DFT results

| compound | theory | energy from the start [eV] |
|---|---|---|
| Si: silicon with 1 F, 3 Si and 1 H added, in charge state +2, structure dc8a3d | PBEsol | 0.61 |